Calculated properties

Mg2InGa (Fm-3m)
functional: PBEsol, harmonic
PBEsol frequency of the lowest zone-center optical mode (imaginary given as negative): 75 1/cm
ω_max(Γ) (PBEsol, no NAC): 185 1/cm
lowest cell-doubling zone-boundary phonon frequency from PBEsol (imaginary frequencies given as negative): -17 1/cm
largest imaginary phonon frequency (PBEsol, given as negative, 0 if none): -17 1/cm
PBEsol highest phonon frequency ω_max: 220 1/cm

RbICl2 (P21/c)
functional: r2SCAN+rVV10
mean atomic volume: 33.9 Å3/atom

orthorhombic CaRhSi₂ (Cmcm, #63)
functional: r2SCAN meta-GGA
calculated density: 4.56 g/cm^3
E_compound − E_competing phases: 38 meV atom⁻¹
cohesive energy: 4.99 eV/atom
density of states at the Fermi level: 0.39 per eV per atom

orthorhombic Be(OH)F (P2₁2₁2₁, #19)
functional: HSE06 hybrid DFT
theoretical E_g^dir: 8.27 eV